HSE06 on r²SCAN geometries gives an O atom (bonded to 1 In, 1 Ga and 1 Zn; to 1 In, 1 Ga and 2 Zn without the defect; 2.93 Å from the defect) at an O vacancy (charge +2; the missing O was bonded to 1 Ga and 2 Zn; nearest metals Zn at 2.3 Å, Zn at 3.0 Å, Ga at 3.4 Å, Zn at 3.5 Å and Ga at 3.6 Å) in amorphous InGaZnO4 (remark: such values missed their lab check; a learned potential made the glass; includes a lasting rearrangement of the glass) a quadrupole coupling C_Q of ¹⁷O of 2.96 MHz.